DFT results

| crystal | symmetry | theory | result |
|---|---|---|---|
| CaCuN | Pmmm, orthorhombic | r²SCAN | crystal density 4.28 g/cc; energy above the convex hull of competing phases 26 meV per atom |
| Li4Pb2O3Cl2 | C2/m, monoclinic | HSE | calculated band gap 3.4 eV |
| Pt3Cd4Ga2 | I4/mmm, tetragonal | r²SCAN | shear modulus 15 GPa; Young's modulus 43 GPa |
| Ca2BeWO6 | I4/m, tetragonal | HSE | calculated smallest direct gap 4.41 eV; crystal density 5.90 g/cc; energy above the convex hull of competing phases 196 meV per atom |
| CaSm2S2F4 | I4/mmm | GGA-PBE | E_form -3.3 eV atom⁻¹ |
| Li3Hg | Pm-3m, cubic | r²SCAN | magnetic moment 0.0 Bohr magnetons per atom |
| Mn2FeCo3Sb3 | Imm2, orthorhombic | r²SCAN | E_form -0.1 eV atom⁻¹ |
| ordered Na0.4Li0.6BO2 | P21/c, monoclinic | HSE | calculated smallest direct gap 7.16 eV |